When Y₂InO (space group R3̄m) is calculated with DFT-r2SCAN, the density of states within about 0.2 eV of the Fermi level is 0.352 states/eV per atom, the mean Fermi velocity is 5.106 10⁵ m/s, the Drude plasma energy (mean over directions) is 3.952 eV, the Drude plasma energy (in the basal plane) is 4.472 eV, the Drude plasma energy (along c) is 2.620 eV and the resistivity times mean free path, ρλ (mean over directions) is 19.68 10⁻¹⁶ Ω m².
We ran DFT-r2SCAN on Au₂GeSSe₂ (space group Cmc2₁) and found that its energy of formation is -0.18 eV/atom.
We ran DFT-HSE06 on Li₃BiS₄ (space group I4̄2m) and found that its lowest optical phonon at the zone centre (negative if imaginary) is 102.8 cm⁻¹.
When Nb₆TeSe (space group Pm3̄) is calculated with DFT-r2SCAN, the density of states within about 0.4 eV of the Fermi level is 0.530 states/eV per atom, the shear modulus (Hill average) is 85.56 GPa, the Young's modulus (Hill average) is 220.5 GPa, the highest zone-centre vibration of the computed cell is 266.3 cm⁻¹, the energy of mixing from Nb3Te and Nb3Se in the Pm-3n structure is 18.43 meV/atom and the Poisson's ratio (Hill average) is 0.289.
When CoNiAgIr (space group Pmm2) (-0.5% [010] uniaxial strain) is calculated with PBEsol+DMFT, the largest lasting moment of a d shell in the paramagnet is 1.198 μB, the largest instantaneous moment of a d shell is 1.770 μB and the mass enhancement of the quasiparticles is 2.616.
When Pb6S5 (space group C2/m) (-1% biaxial strain in the (001) plane) is calculated with revTPSS, the density of states within about 0.4 eV of the Fermi level is 0.191 states/eV per atom.
When Mn₂SnSe₄ (space group Cmmm) (constrained to the Mn₂SnS₄ lattice) is calculated with DFT-PBEsol, the lowest optical phonon at the zone centre (negative if imaginary) is 60.49 cm⁻¹.
When Ag₂HfSeTe₂ (space group Cmc2₁) is calculated with PET-OMat-S (machine-learned potential), the energy of formation is -0.48 eV/atom.
We ran DFT-PBEsol on BaSrY₄O₈ (space group F4̄3m) and found that its mean electronic relative permittivity is 3.894, its long-wavelength refractive index (mean over directions) is 1.973 and its birefringence (extraordinary less ordinary index) is 0.000.
When Mg₂Zn₂SSe₃ (space group Pmm2) is calculated with DFT-r2SCAN, the static permittivity is 8.0.
When RbAlMo2O8 (space group P-3m1) is calculated with DFT-r2SCAN, the static permittivity is 6.2.
When Lu3NbN4 (space group Cmmm) is calculated with DFT-r2SCAN, the density is 11.30 g/cm³, the mean distance to the nearest neighbour is 2.280 Å, the lattice constant a is 6.574 Å, the lattice constant b is 9.240 Å, the lattice constant c is 3.260 Å and the mean distance from the Lu site to its 6 nearest neighbours is 2.332 Å.
When Ti₂WNbC₄ (space group P4mm) is calculated with DFT-r2SCAN, the volume is 10.5 Å³/atom.
We ran OFR2 on ZrNiGe (space group P4/nmm) and found that its computed band gap is 0.00 eV.
When VTi₂SiC₄ (space group P3m1) (constrained to the TaTi₂SiC₄ lattice) is calculated with DFT-r2SCAN, the lowest optical phonon at the zone centre (negative if imaginary) is 106.3 cm⁻¹.
When TaCu₂ (space group Fmmm) is calculated with EAM (force field) (remark: doubtful: it relaxed to a cell whose proportions differ from the given one's by over 8%), the volume is 13.5 Å³/atom.
We ran vdW-DF-C09 on PdGeS₄ (space group P2/m) (external pressure of 4 GPa) (remark: without LO-TO splitting) and found that its top optical phonon is 357 cm-1.
When MgHg₃O₄ (space group P4̄3m) is calculated with DFT-HSE06, the energy of formation is -0.74 eV/atom.
When orthorhombic CdP₂ (biaxial ε_∥ = +1.2%, (001) plane) is calculated with DFT-HSE06, the computed band gap is 2.11 eV. As measured, unstrained CdP2 (phase not stated) has a band gap of 2.02 eV.
We ran DFT-r2SCAN on Si₂Ge₃C (space group Imm2) and found that its density of states within about 0.2 eV of the Fermi level is 0.025 states/eV per atom.
We ran DFT-r2SCAN on InAl₃N₃As (space group Pm) and found that its volume is 14.1 Å³/atom.
When VMoSe₂Te₂ (space group P6̄m2) is calculated with rVV10, the energy of formation is -0.37 eV/atom.
When BaMgCdSb₂ (space group F222) is calculated with optB88-vdW, the highest zone-centre vibration of the computed cell is 240.1 cm⁻¹ and the energy of mixing from BaMg2Sb2 and BaCd2Sb2 in the I4/mmm structure is -11.89 meV/atom.
We ran DFT-HSE06 on TaMoVCrC₂ (space group P4mm) (+1% [110] uniaxial strain) and found that its lowest optical phonon at the zone centre (negative if imaginary) is 149.4 cm⁻¹.
When AuCuInGaSe₄ (space group I4̄) is calculated with DFT-HSE06, the hole mass (harmonic mean over directions) is 0.178 m_e.
We ran DFT-r2SCAN on MgZn₃O₂S₂ (space group C2) and found that its mean electron mass is 0.22 m_e.
When LuCu2O4 (space group I41/a) is calculated with DFT-r2SCAN, the net moment is 0.14 μB/atom.
We ran AM05 on ZrIn₂Al (space group I4̄m2) and found that its volume is 20.4 Å³/atom.
When In3Ga2Al2Sb7 (space group I-4m2) is calculated with DFT-HSE06, the volume is 31.6 Å³/atom.
We ran MACE-MPA-0 (machine-learned potential) on PtAu₂In (space group P4/mmm) (remark: without LO-TO splitting) and found that its top optical phonon is 142 cm-1.
We ran DFT-r2SCAN on MoZr2N (space group Immm) (remark: without LO-TO splitting) and found that its top optical phonon is 701 cm-1.
When yavapaiite-type SrGeP₂O₈ (space group C2/m) is calculated with r2SCAN+D3(BJ)-ATM (remark: doubtful: it includes the strain energy of another functional's geometry), the energy of formation is -2.58 eV/atom.